We ran ωB97X-D3(BJ) on gaseous AsMe3 (name: trimethylarsine) and found that its central atom–ligand distance d(As–C) is 1.957 angstrom and its θ(C–As–C) is 97 degrees. We ran ωB97X-D3(BJ) on gaseous AsMe2⁺ (singlet, cation of: dimethylarsenic) and found that its central atom–ligand distance d(As–C) is 1.901 angstrom and its θ(C–As–C) is 100 degrees. We ran ωB97X-D3(BJ) on gaseous AsMe (name: methylarsenic) and found that its r(As-C) is 1.959 angstrom. When gaseous AsMe3⁺ (doublet, cation of: trimethylarsine) is calculated with ωB97X-D3(BJ), the central atom–ligand distance d(As–C) is 1.910 angstrom and the θ(C–As–C) is 111 degrees. We ran PBE0-D3(BJ) on gaseous As(nPr)Cl2 and found that its As-C bond distance, center to ligand is 1.960 angstrom, its As-Cl bond distance, center to ligand is 2.186 angstrom, its intrinsic atomic orbital charge on the central As is 0.73 e and its Bader charge of the central As atom is 1.19 e. We ran ωB97X-D3(BJ) on gaseous As(vinyl)⁺ (doublet, cation of: vinylarsenic) and found that its central atom–ligand distance d(As–C) is 1.837 angstrom. When gaseous As(tBu)Cl2⁻ (doublet, anion of: (tert-butyl)dichloroarsine) is calculated with ωB97X-D3(BJ), the central atom–ligand distance d(As–C) is 2.019 angstrom, the central atom–ligand distance d(As–Cl) is 2.475 angstrom, the bond angle ∠(C–As–Cl) is 93 degrees and the θ(Cl–As–Cl) is 150 degrees. We ran ωB97X-D3(BJ) on gaseous AsMe2⁻ (singlet, anion of: dimethylarsenic) and found that its central atom–ligand distance d(As–C) is 2.003 angstrom and its θ(C–As–C) is 93 degrees.